First-principles data

a (001)-oriented monoclinic KHgSe surface (C2/m) (14.5-Å-thick slab) was studied in WC, where its computed band gap equals 0.83 eV.